First-principles data

According to r²SCAN+rVV10, Cs₃(CO₃)Cl (space group R3̄c, no. 167) has an elongation of the Wulff polyhedron of 1, a flatness of the crystal's equilibrium form of 2.24, a relative area of the most exposed facet family in the Wulff construction of 73 %, a weighted surface energy γ̄ (Wulff shape) of 0.20 J m⁻², a formation energy of a 5-nanometer particle of -1.933 eV/atom and a sphericity Ψ of the equilibrium particle shape of 0.81. At the DFT-r2SCAN level, Ca₂Hf₇O₁₆ (space group R3̄, no. 148) shows an elongation of the Wulff polyhedron of 1.19, a flatness of the crystal's equilibrium form of 1, a relative area of the most exposed facet family in the Wulff construction of 80 %, a weighted surface energy γ̄ (Wulff shape) of 1.13 J m⁻², a formation energy of a 5-nanometer particle of -3.618 eV/atom and a sphericity Ψ of the equilibrium particle shape of 0.85. According to r²SCAN+rVV10, Cs₄In₃AlSi₂P₈ (space group C2, no. 5) has an elongation of the Wulff polyhedron of 1.03. According to DFT-r2SCAN, CdI2-type nickel ditelluride has an elongation of the Wulff polyhedron of 1, a flatness of the crystal's equilibrium form of 2.65, a relative area of the most exposed facet family in the Wulff construction of 46 %, a weighted surface energy γ̄ (Wulff shape) of 0.26 J m⁻², a formation energy of a 5-nanometer particle of -0.168 eV/atom and a sphericity Ψ of the equilibrium particle shape of 0.80. According to DFT-r2SCAN, tricalcium tellurate (space group P2₁/c, no. 14) has an elongation of the Wulff polyhedron of 1.05, a flatness of the crystal's equilibrium form of 1.03, a relative area of the most exposed facet family in the Wulff construction of 23 %, a weighted surface energy γ̄ (Wulff shape) of 1.31 J m⁻², a formation energy of a 5-nanometer particle of -2.484 eV/atom and a sphericity Ψ of the equilibrium particle shape of 0.95. According to r²SCAN+D4, Bi₂Ge₃Se₆ (space group Cm, no. 8) has an elongation of the Wulff polyhedron of 1.06 and a relative area of the most exposed facet family in the Wulff construction of 55 %. At the DFT-r2SCAN level, Zn3N2 (space group Ia-3) shows an elongation of the Wulff polyhedron of 1, a flatness of the crystal's equilibrium form of 1, a relative area of the most exposed facet family in the Wulff construction of 93 %, a weighted surface energy γ̄ (Wulff shape) of 0.88 J m⁻², a formation energy of a 5-nanometer particle of 0.057 eV/atom and a sphericity Ψ of the equilibrium particle shape of 0.88. At the r²SCAN+rVV10 level, Hg4SeS3 (space group Pmn21) (remark: with most of the surface rearranged) shows an elongation of the Wulff polyhedron of 1.37, a flatness of the crystal's equilibrium form of 1.07, a weighted surface energy γ̄ (Wulff shape) of 0.32 J m⁻², a formation energy of a 5-nanometer particle of -0.135 eV/atom and a sphericity Ψ of the equilibrium particle shape of 0.92. At the r²SCAN+rVV10 level, RbZr₄Cl₅ (space group P2/c, no. 13) shows an elongation of the Wulff polyhedron of 1.01, a flatness of the crystal's equilibrium form of 7.79, a relative area of the most exposed facet family in the Wulff construction of 80 %, a weighted surface energy γ̄ (Wulff shape) of 0.27 J m⁻², a formation energy of a 5-nanometer particle of -1.605 eV/atom and a sphericity Ψ of the equilibrium particle shape of 0.50. At the DFT-r2SCAN level, NaLi₂VSi₄O₁₂ (space group P2₁, no. 4) shows an elongation of the Wulff polyhedron of 1.11. According to r²SCAN+rVV10, CsSc3Zr4N8 (space group R-3m) has an elongation of the Wulff polyhedron of 1, a relative area of the most exposed facet family in the Wulff construction of 78 %, a formation energy of a 5-nanometer particle of -1.811 eV/atom and a sphericity Ψ of the equilibrium particle shape of 0.51. At the DFT-r2SCAN level, strontium dioxide (space group Immm, no. 71) shows an elongation of the Wulff polyhedron of 1.53, a flatness of the crystal's equilibrium form of 1.04, a weighted surface energy γ̄ (Wulff shape) of 0.54 J m⁻² and a formation energy of a 5-nanometer particle of -1.997 eV/atom. At the DFT-r2SCAN level, Rb3Ti8O8N4 (space group P21/m) shows an elongation of the Wulff polyhedron of 1.42, a flatness of the crystal's equilibrium form of 4.49, a relative area of the most exposed facet family in the Wulff construction of 73 %, a weighted surface energy γ̄ (Wulff shape) of 0.49 J m⁻², a formation energy of a 5-nanometer particle of -2.420 eV/atom and a sphericity Ψ of the equilibrium particle shape of 0.57. At the DFT-r2SCAN level, Ti₅N₆ (space group C2/m, no. 12) shows an elongation of the Wulff polyhedron of 1, a flatness of the crystal's equilibrium form of 1.09, a relative area of the most exposed facet family in the Wulff construction of 54 %, a weighted surface energy γ̄ (Wulff shape) of 1.26 J m⁻², a formation energy of a 5-nanometer particle of -1.646 eV/atom and a sphericity Ψ of the equilibrium particle shape of 0.83. According to DFT-r2SCAN, Y6NbO12 (space group R-3) has an elongation of the Wulff polyhedron of 1.01, a flatness of the crystal's equilibrium form of 1, a relative area of the most exposed facet family in the Wulff construction of 74 %, a weighted surface energy γ̄ (Wulff shape) of 0.88 J m⁻², a formation energy of a 5-nanometer particle of -3.508 eV/atom and a sphericity Ψ of the equilibrium particle shape of 0.85. At the DFT-r2SCAN level, RbZr₁₀O₄N₈ (space group P2₁/m, no. 11) shows an elongation of the Wulff polyhedron of 1.01, a flatness of the crystal's equilibrium form of 4.86, a relative area of the most exposed facet family in the Wulff construction of 72 %, a weighted surface energy γ̄ (Wulff shape) of 0.69 J m⁻², a formation energy of a 5-nanometer particle of -2.191 eV/atom and a sphericity Ψ of the equilibrium particle shape of 0.61. At the DFT-r2SCAN level, PaSiSe (space group Immm, no. 71) shows an elongation of the Wulff polyhedron of 1.01, a flatness of the crystal's equilibrium form of 1.81, a relative area of the most exposed facet family in the Wulff construction of 54 %, a weighted surface energy γ̄ (Wulff shape) of 0.50 J m⁻², a formation energy of a 5-nanometer particle of -0.693 eV/atom and a sphericity Ψ of the equilibrium particle shape of 0.85. At the DFT-r2SCAN level, ordered Hf₀.₅Zr₀.₅O₂ (space group P2₁/c, no. 14) shows an elongation of the Wulff polyhedron of 1.2, a flatness of the crystal's equilibrium form of 1, a relative area of the most exposed facet family in the Wulff construction of 33 %, a weighted surface energy γ̄ (Wulff shape) of 1.44 J m⁻², a formation energy of a 5-nanometer particle of -3.573 eV/atom and a sphericity Ψ of the equilibrium particle shape of 0.93. According to r²SCAN+rVV10, 4Hc-tantalum(IV) selenide has an elongation of the Wulff polyhedron of 1, a flatness of the crystal's equilibrium form of 4.33, a relative area of the most exposed facet family in the Wulff construction of 54 %, a weighted surface energy γ̄ (Wulff shape) of 0.40 J m⁻² and a formation energy of a 5-nanometer particle of -0.836 eV/atom. At the DFT-r2SCAN level, Sr₄Sb₆O₁₉ (space group Pn3̄, no. 201) (remark: with most of the surface rearranged) shows an elongation of the Wulff polyhedron of 1, a flatness of the crystal's equilibrium form of 1, a weighted surface energy γ̄ (Wulff shape) of 1.22 J m⁻², a formation energy of a 5-nanometer particle of -1.974 eV/atom and a sphericity Ψ of the equilibrium particle shape of 0.97. At the DFT-r2SCAN level, V₁₇Si₄₀ (space group C2, no. 5) shows an elongation of the Wulff polyhedron of 1.01, a flatness of the crystal's equilibrium form of 3.71, a relative area of the most exposed facet family in the Wulff construction of 65 % and a weighted surface energy γ̄ (Wulff shape) of 1.04 J m⁻². At the DFT-r2SCAN level, RbHf2Zr2N5 (space group R3m) shows an elongation of the Wulff polyhedron of 1, a relative area of the most exposed facet family in the Wulff construction of 66 %, a formation energy of a 5-nanometer particle of -1.578 eV/atom and a sphericity Ψ of the equilibrium particle shape of 0.67. At the r²SCAN+rVV10 level, Sc₅SiSe₅ (space group C2/m, no. 12) shows an elongation of the Wulff polyhedron of 1.06, a flatness of the crystal's equilibrium form of 1.06, a relative area of the most exposed facet family in the Wulff construction of 34 %, a weighted surface energy γ̄ (Wulff shape) of 0.76 J m⁻², a formation energy of a 5-nanometer particle of -1.621 eV/atom and a sphericity Ψ of the equilibrium particle shape of 0.83. According to DFT-r2SCAN, Cs₂Ba₂TiNb₂O₁₀ (space group Cmce, no. 64) has an elongation of the Wulff polyhedron of 1.23, a flatness of the crystal's equilibrium form of 1.54, a relative area of the most exposed facet family in the Wulff construction of 42 %, a weighted surface energy γ̄ (Wulff shape) of 0.44 J m⁻², a formation energy of a 5-nanometer particle of -2.871 eV/atom and a sphericity Ψ of the equilibrium particle shape of 0.86. At the DFT-r2SCAN level, Ta₁₉Nb₄Pb₂ (space group I4/m, no. 87) shows an elongation of the Wulff polyhedron of 1.03, a flatness of the crystal's equilibrium form of 1, a relative area of the most exposed facet family in the Wulff construction of 27 %, a weighted surface energy γ̄ (Wulff shape) of 2.32 J m⁻², a formation energy of a 5-nanometer particle of 0.372 eV/atom and a sphericity Ψ of the equilibrium particle shape of 0.97. According to DFT-r2SCAN, CsBa₂La₄Al₃Ti₂Ta₂O₂₂ (space group P2₁/c, no. 14) has an elongation of the Wulff polyhedron of 1.04, a flatness of the crystal's equilibrium form of 3.97, a relative area of the most exposed facet family in the Wulff construction of 69 %, a weighted surface energy γ̄ (Wulff shape) of 0.58 J m⁻², a formation energy of a 5-nanometer particle of -3.326 eV/atom and a sphericity Ψ of the equilibrium particle shape of 0.66. At the DFT-r2SCAN level, LaYAl₂O₆ (space group Pmc2₁, no. 26) shows an elongation of the Wulff polyhedron of 1.01. At the DFT-r2SCAN level, Zr₂TiO₆ (space group P4₂/mnm, no. 136) shows an elongation of the Wulff polyhedron of 1.52, a flatness of the crystal's equilibrium form of 1, a relative area of the most exposed facet family in the Wulff construction of 63 %, a weighted surface energy γ̄ (Wulff shape) of 1.01 J m⁻², a formation energy of a 5-nanometer particle of -3.433 eV/atom and a sphericity Ψ of the equilibrium particle shape of 0.87. According to DFT-r2SCAN, BaTaO₃ (space group Pm3̄m, no. 221) has an elongation of the Wulff polyhedron of 1, a flatness of the crystal's equilibrium form of 1, a weighted surface energy γ̄ (Wulff shape) of 1.28 J m⁻², a formation energy of a 5-nanometer particle of -3.009 eV/atom and a sphericity Ψ of the equilibrium particle shape of 0.98. At the r²SCAN+rVV10 level, dicopper tin trisulfide (space group Cc, no. 9) shows an elongation of the Wulff polyhedron of 1.05, a flatness of the crystal's equilibrium form of 1.04, a relative area of the most exposed facet family in the Wulff construction of 31 %, a weighted surface energy γ̄ (Wulff shape) of 0.54 J m⁻², a formation energy of a 5-nanometer particle of -0.339 eV/atom and a sphericity Ψ of the equilibrium particle shape of 0.92. At the r²SCAN+rVV10 level, Sr₆Ru₃O₁₄ (space group P3, no. 143) shows an elongation of the Wulff polyhedron of 1, a flatness of the crystal's equilibrium form of 1, a relative area of the most exposed facet family in the Wulff construction of 52 %, a weighted surface energy γ̄ (Wulff shape) of 0.70 J m⁻², a formation energy of a 5-nanometer particle of -2.124 eV/atom and a sphericity Ψ of the equilibrium particle shape of 0.92. According to r²SCAN+rVV10, KHf₂₀HTe₈ (space group P1, no. 1) has an elongation of the Wulff polyhedron of 1.01, a flatness of the crystal's equilibrium form of 5.25, a relative area of the most exposed facet family in the Wulff construction of 73 %, a weighted surface energy γ̄ (Wulff shape) of 0.54 J m⁻², a formation energy of a 5-nanometer particle of -0.342 eV/atom and a sphericity Ψ of the equilibrium particle shape of 0.59.